DFT results

ωB97M-V//ωB97X-D3(BJ) gives the dissociation of SnH2(OH)2⁺ into SnH2(OH)⁺ and OH in the gas phase (remark: not checked against measurements) a dissociation energy D_0 of 1.24 eV. transition-state theory with Eckart tunneling on r²SCAN-D4//ωB97X-D3(BJ) gives the gas-phase reaction Hf(MeCp)2(CH3)2 + SiH3NHSiH3 → Hf(N(SiH3)2)(MeCp)(CH3)2 + MeCpH (second reactant: a molecular model of an imide bridge; surface modeled: silicon nitride; MeCpH: 1-methylcyclopentadiene) (remark: not checked against measurements) a log10 rate constant (cm3 molecule-1 s-1, 100 °C, high-P limit) of -32.2, a log10 rate constant (cm3 molecule-1 s-1, 200 °C, high-P limit) of -29.0, a log10 rate constant (cm3 molecule-1 s-1, 300 °C, high-P limit) of -26.8 and a log10 rate constant (cm3 molecule-1 s-1, 400 °C, high-P limit) of -25.1. transition-state theory on r²SCAN+rVV10 predicts that the etch step (*N)2(*NH)Si(CF3) + HCl(g) → (*N)2(*NH)SiCl + CHF3(g) (HCl replacing CF3) on β-Si3N4(0001) with surface group densities of 6.0 nm⁻² for NH2 and 6.0 nm⁻² for NH (cell area 1.50 nm²) (remark: this method missed its lab check on barriers) has a log10 of the forward rate per vacant site (s⁻¹) from the gas at a reactant partial pressure of 1 Torr and 25 °C of -28.4, a log10 of the forward rate per vacant site (s⁻¹) from the gas at a reactant partial pressure of 1 Torr and 250 °C of -14.9, a log10 of the forward rate per vacant site (s⁻¹) from the gas at a reactant partial pressure of 1 Torr and 600 °C of -7.5, a log10 k (k in s⁻¹, reaction from the adsorbed state, 25 °C) of -22.8 and a log10 k (k in s⁻¹, reaction from the adsorbed state, 250 °C) of -7.9. r²SCAN ΔSCF on r²SCAN+rVV10 geometries predicts that a Zr atom (in C6H18N3Zr; bonded to 3 N, and to Si of the surface) of the adsorbed product of the step Si-H* + Zr(NMe2)4 → Si-Zr(NMe2)3* + HNMe2 on Si0.5Ge0.5(100)(2×1) surface with one hydrogen atom bonded to each end of every dimer (adsorbed at an areal density of 0.82/nm²) (remark: its lab check passed, but had no case like this; one random arrangement of the alloy; its calibration, in a metal, may not carry over; the product may have lower forms; less sure for a transition metal in a compound) has a Zr 3d5/2 core ionization energy (relative to the vacuum level of the surface with no adsorbate, calibrated using one experimental peak) of 185.05 eV. PBE0-D3(BJ)//ωB97X-D3(BJ) gives the gas-phase dissociation InMe(OH2) → InMe + H2O (remark: not checked against measurements) a ΔE_diss(0 K) of 0.22 eV. rev-vdW-DF2 predicts that SiClF3 adsorbed on Si-terminated ZrSi2(021) (axes c < a < b) has a ΔE_ZPE,ads of 0.02 eV, a q_Bader(ads) of -0.06 e, a ΔWF on adsorption, 0.92 nm² per adsorbate of 0.02 eV and an ω_max of the adsorbate (harmonic) of 962 cm^-1. r²SCAN-D4/SMD//B3LYP-D4 with 12 explicit outer waters predicts that the aqueous equilibrium [SnCl3(OH)(H2O)2] ⇌ [SnCl3(OH)2(H2O)]⁻ + H⁺ (remark: the same calculation in ωB97M-V/SMD missed its lab check; the method's mean absolute error on like measurements is 2.6 log units) has a −log Ka at 25 °C of 4.0. r²SCAN molecular dynamics gives the Al recoil in alumina (Al2O3) (corundum structure, PKA coordinated by 6 O, 190-atom supercell at 0 K, recoil direction [0.05 0.95 -1 -0.04], 38° from the direction to a bonded neighbor, impact parameter 0.8 Å with the O atom 4.3 Å ahead, single trajectory, PKA energy 17.2 eV) a ΔE_pot at 4.12 fs (relative to the pristine crystal) of 2.31 eV, a ΔE_pot at 5.21 fs (relative to the pristine crystal) of 3.54 eV, a ΔE_pot at 7.58 fs (relative to the pristine crystal) of 5.83 eV, a ΔE_pot at 11.85 fs (relative to the pristine crystal) of 6.84 eV, a ΔE_pot at 17.23 fs (relative to the pristine crystal) of 8.79 eV and a ΔE_pot at 24.11 fs (relative to the pristine crystal) of 9.79 eV. transition-state theory on r²SCAN+rVV10 predicts that the reaction Ru(tmm)(CO)3 → Ru(tmm)(CO)2* + CO (Ru(tmm)(CO)3 = tricarbonyl(trimethylenemethane)ruthenium) at a full inhibitor layer of butanoic acid (bound by nPrCOOH + OH* → C4H7O2* + H2O; 0.7 per nm²) on methyl-terminated amorphous SiO2 with residual OH (2.8 Si-CH3 and 1.4 OH per nm²), a model of SiOCH (at a gas pressure of 10 Pa, in a 1.45 nm² simulation cell) (remark: not checked against measurements; an unconfirmed saddle; one patch of a glass that a learned potential made; the slab may have a lower form; with estimated vibrations) has an Arrhenius activation energy for reaction from the adsorbed state (250 °C) of 1.73 eV, a log10 of the pre-exponential factor for the reaction from the adsorbed state in s⁻¹ at 250 °C of 13.1, a log10(k/s⁻¹) from the adsorbed state at 250 °C of -3.6, a base-10 logarithm of the reverse rate coefficient in s⁻¹ at 250 °C of 9.5 and a log10 of the reaction probability at 250 °C of -16.8. r²SCAN+rVV10 gives an isolated slab with 4 metal-atom layers built from bulk non-polar Pbcn HfO2 in the (100) orientation (Miller indices referred to a 4.9 × 5.7 × 5.2 Å cell, clean surface) (remark: not checked against measurements) an avg. bond length of surface O (CN = 2) of 1.96 Å, a mean Bader charge qB of μ_2-O at the surface of -1.22 e, an avg. bond length of surface O (CN = 3) of 2.07 Å and a mean Bader charge qB of μ_3-O at the surface of -1.30 e. DFT-r2SCAN gives the V_Si–H complex in trinickel silicide (Ni3Si) (Pm-3m, No. 221) (nearest neighbors of H: 3 Ni) an energy quantum of the softest of the three localised hydrogen vibrations with the host held fixed of 132 meV, a second-lowest of the three local vibrational mode energies of H (host atoms fixed) of 132 meV and a highest vibrational mode energy ħω of H (host atoms fixed) of 132 meV. DFT-r2SCAN predicts that carbon solute at the Σ5 (310)[001] coincidence-site-lattice symmetric tilt boundary in bcc niobium (one impurity atom per 0.86 nm²) (remark: this method missed its lab check; the two sides sheared, so it depends on the coverage) has a min E_seg vs. interstitial solute in bulk Nb (E_seg < 0: segregation favored) of -1.08 eV. ωB97M-V without VV10//ωB97X-D3(BJ) predicts that gaseous Ru(CNMe) (name: (methyl isocyanide)ruthenium) has a μ_tot of 0.77 D. r²SCAN+rVV10 with spin–orbit coupling gives O2-for-Se substitution in a free-standing octahedral (1T) ZrSe2 monolayer (remark: depends on the cell's size; the same atoms are lower as another defect; one charge is never the lowest in HSE06 (negative U); such values missed their lab check) a (0/-) thermodynamic transition level above the valence band edge of 0.22 eV, a (0/-) thermodynamic transition level below the conduction band edge of 0.47 eV and a (0/-1) charge transition level relative to the vacuum level of -5.61 eV. r²SCAN+rVV10 predicts that the reaction Si-N + H2 → Si-H + H-N of one molecule with one Si-N bond in silicon-rich hydrogenated amorphous silicon nitride (SiN:H) with 13% H (modelled as Si52N56H16) (at one 1.75 Å bond picked as typical, with the attacked Si bonded to 4 N, and the leaving N to 3 Si at angles of 125° and 127° to the bond) (remark: this method missed its lab check on reaction energies; the glass is a bond-switching model) has a ΔE_rxn (vs. free molecule + empty glass, negative = favourable) of 1.12 eV. LAK gives BaPd2P4 (I4/mmm) (r2SCAN structure) an a-axis ρ₀λ figure of merit in the constant-mean-free-path approximation of 31.1 ×10⁻¹⁶ Ω m², a ρ₀λ product along c (constant mean free path approximation) of 40.1 ×10⁻¹⁶ Ω m² and a ρλ product (constant mean free path, from the direction-averaged conductivity) of 33.6 ×10⁻¹⁶ Ω m². r²SCAN on HSE06 geometries predicts that a V_Ge center in diamond-cubic germanium (at the measured lattice, charge -1, spin 1/2, about Cs symmetry, nucleus: Ge with 4 Ge at 2.45 to 2.47 Å, 4.2 Å from the atom with the most spin, mean of 2 alike) (remark: probably depends on the cell's size; sensitive to the k-mesh) has a spin density integrated over the atom's Voronoi cell of 0.035 electrons. harmonic transition-state theory on optB88-vdW//rev-vdW-DF2 gives the reaction SiH2I* → SiH2* + I* on Si-terminated TiSi(210) (axes b < c < a) (remark: the same calculation in rev-vdW-DF2 missed its lab check on barriers; the saddle has no imaginary mode on a rigid slab) a log10(kf/s⁻¹) at 200 °C of 11.4, a log10(kf/s⁻¹) at 300 °C of 11.5, a log10(kf/s⁻¹) at 400 °C of 11.6 and a log10 of the reverse rate constant in s⁻¹ at 300 °C, per site at unit coverages of 11.2. DD-PBE0 gives the V_O-2H complex in a-InGaZnO4 (Fermi level at Ec, μ referenced to ½E[O2] and ½E[H2]) (remark: a learned potential made the glass; not checked against measurements) a standard deviation of the defect formation energy across sites (q = +2) of 0.41 eV. rev-vdW-DF2 predicts that CF3CH2OH/Cu(111), clean surface (coverage 1.14 × 10¹⁴ cm⁻², molecular state) (remark: the same calculation in r2SCAN+rVV10 missed its lab check) has an adsorption energy E_ads (negative = exothermic) of -0.35 eV. DFT-r2SCAN predicts that an O atom (of a hydroxyl; neighbours Zn at 2.11 Å (which has 4 O), In at 2.28 Å (5 O), In at 2.48 Å (5 O); H at 0.982 Å; 0.98 Å from the defect) at interstitial H (charge +1; as a hydroxyl; nearest metals In at 2.5 Å, Zn at 2.7 Å, In at 2.8 Å, Ga at 2.9 Å and In at 3.1 Å) in a-In–Ga–Zn–O with cation ratio In:Ga:Zn = 2:1:2 (remark: not checked against measurements; a learned potential made the glass; without the cell's charged background, about 0.2 eV higher per unit of positive charge; with the core hole its sign may differ) has an initial-state oxygen 1s core-electron binding energy minus its mean value in the film without defects of 0.78 eV and an initial-state contribution to the O 1s binding energy shift, referenced to the same atom with no defect present of 0.93 eV. DFT-r2SCAN predicts that the antiphase boundary on (110) in GaN (F-43m) (after sliding sideways from the ideal structure, repeated every 30 Å) (remark: not checked against measurements) has a calculated band gap reduction of 0.761 eV, a ΔEv relative to the perfect crystal of 0.735 eV and a conduction band minimum relative to that of the pristine bulk of -0.026 eV. DFT-HSE06 gives defect complex of an oxygen vacancy and an added nitrogen atom near the a-Al2O3/a-InGaZn4O7 heterointerface (1.0 Å deep in a-InGaZn4O7, measured from interface 1) (remark: one site in one model; includes a wider rearrangement of the stack; this method missed its lab check) a thermodynamic charge-state transition energy (+2/0) measured from the valence band top of amorphous InGaZn4O7 of 1.38 eV and a thermodynamic charge-state transition energy (+2/-1) measured from the valence band top of amorphous InGaZn4O7 of 1.34 eV. CCSD(T)//ωB97X-D3(BJ) predicts that gaseous LuI (name: lutetium monoiodide) (remark: not checked against measurements) has an IE_v of 6.94 eV and an adiabatic ionisation energy of 7.00 eV.